Computed values

| formula | space group | case | theory | DOS near E_F (about ±0.4 eV) [states/eV per atom] | near-E_F spin polarization [%] | cell spin magnetic moment [μ_B] | largest single-site spin moment (m_max) [μ_B] |
|---|---|---|---|---|---|---|---|
| monoclinic Co₂Ni₃Pd₃ | Cm, no. 8 | Al_Pd defect (next to 4 Co, 5 Ni and 3 Pd), 1 in every 9 substituted | PBEsol | 1.211 | -58.45 | 17.49 | 1.831 |